Computed values

crystal & case & theory & remark & result \\
\hline
Sr-doped monoclinic Hf$_{0.5}$Zr$_{0.5}$O$_2$ (P21/c) with Sr on 3.12% of cation sites and charge-compensating vacancies on 1.56% of O sites & epitaxially strained to the (111) plane of the polar phase at -1% biaxial strain, in its own lowest-energy orientation, single Zr$_{16}$Hf$_{15}$SrO$_{63}$ SQS & r2SCAN+rVV10 & the monoclinic phase is strongly distorted & average QTAIM atomic charge of Sr 1.60 e; average QTAIM atomic charge of Hf 2.72 e; average QTAIM atomic charge of Zr 2.69 e; average QTAIM atomic charge of O -1.36 e \\
polar orthorhombic (Pca21) HfO2 with Sr on 6.25% of the cation sites and compensating vacancies on 3.12% of the O sites, with the dopants filling adjacent cation planes in turn, normal to the polar phase's b axis & stress-free, Hf30Sr2O62 cell & r2SCAN+rVV10 & - & average QTAIM atomic charge of Sr 1.59 e; average QTAIM atomic charge of Hf 2.72 e; average QTAIM atomic charge of O -1.37 e \\
monoclinic (P21/c) ZrO2 with Sr on 6.25% of the cation sites and compensating vacancies on 3.12% of the O sites & stress-free, one quasi-random Zr30Sr2O62 cell & r2SCAN+rVV10 & - & average QTAIM atomic charge of Sr 1.59 e; average QTAIM atomic charge of Zr 2.67 e; average QTAIM atomic charge of O -1.34 e \\
polar Pca2₁ phase of ZrO$_2$ with 6.25 cat.% Sr and compensating vacancies on 3.12% of O sites & (001) film, 0% biaxial strain, one Zr$_{30}$Sr$_2$O$_{62}$ SQS & r2SCAN+rVV10 & - & average QTAIM atomic charge of Sr 1.60 e; average QTAIM atomic charge of Zr 2.68 e; average QTAIM atomic charge of O -1.35 e \\
polar Pca2₁ phase of ZrO$_2$ with 3.12 cat.% Sr and compensating vacancies on 1.56% of O sites & (111) film, 0% biaxial strain, one Zr$_{31}$SrO$_{63}$ SQS & r2SCAN+rVV10 & - & average QTAIM atomic charge of Sr 1.59 e; average QTAIM atomic charge of Zr 2.69 e; average QTAIM atomic charge of O -1.35 e \\
Sr-substituted Pbca Hf$_{0.5}$Zr$_{0.5}$O$_2$ (antipolar orthorhombic), Sr/(all cations) = 3.12%, compensating O vacancy site fraction = 1.56% & cell and ions relaxed to zero stress, single Zr$_{16}$Hf$_{15}$SrO$_{63}$ SQS cell & r2SCAN+rVV10 & - & average QTAIM atomic charge of Sr 1.60 e; average QTAIM atomic charge of Hf 2.73 e; average QTAIM atomic charge of Zr 2.69 e; average QTAIM atomic charge of O -1.36 e \\
Hf$_{0.5}$Zr$_{0.5}$O$_2$ in the tetragonal P42/nmc structure with Sr replacing 6.25% of the cations, charge-balanced by vacancies on 3.12% of the O sites & epitaxially strained to the (001) plane of the polar phase at -2% biaxial strain, in its own lowest-energy orientation, single Hf$_{15}$Zr$_{15}$Sr$_2$O$_{62}$ SQS & r2SCAN+rVV10 & the tetragonal cell is distorted, and is tetragonal only on average & average QTAIM atomic charge of Sr 1.60 e; average QTAIM atomic charge of Hf 2.72 e; average QTAIM atomic charge of Zr 2.69 e; average QTAIM atomic charge of O -1.36 e \\
antipolar orthorhombic (Pbca) Hf0.5Zr0.5O2 with Sr on 9.38% of the cation sites and compensating vacancies on 4.69% of the O sites & stress-free, one quasi-random Zr15Hf14Sr3O61 cell & r2SCAN+rVV10 & - & average QTAIM atomic charge of Sr 1.60 e; average QTAIM atomic charge of Hf 2.71 e; average QTAIM atomic charge of Zr 2.68 e; average QTAIM atomic charge of O -1.36 e \\
Sr-doped monoclinic HfO$_2$ (P21/c) with Sr on 3.12% of cation sites and charge-compensating vacancies on 1.56% of O sites & epitaxially strained to the (001) plane of the polar phase at 0% biaxial strain, in its own lowest-energy orientation, single Hf$_{31}$SrO$_{63}$ SQS & r2SCAN+rVV10 & - & average QTAIM atomic charge of Sr 1.59 e; average QTAIM atomic charge of Hf 2.72 e; average QTAIM atomic charge of O -1.36 e \\
Sr-doped monoclinic HfO$_2$ (P21/c) with Sr on 6.25% of cation sites and charge-compensating vacancies on 3.12% of O sites & cell and ions relaxed to zero stress, single Hf$_{30}$Sr$_2$O$_{62}$ SQS cell & r2SCAN+rVV10 & - & average QTAIM atomic charge of Sr 1.59 e; average QTAIM atomic charge of Hf 2.71 e; average QTAIM atomic charge of O -1.36 e \\
polar Pca2₁ phase of HfO$_2$ with 3.12 cat.% Sr and compensating vacancies on 1.56% of O sites & cell and ions relaxed to zero stress, single Hf$_{31}$SrO$_{63}$ SQS cell & r2SCAN+rVV10 & - & average QTAIM atomic charge of Sr 1.59 e; average QTAIM atomic charge of Hf 2.73 e; average QTAIM atomic charge of O -1.37 e \\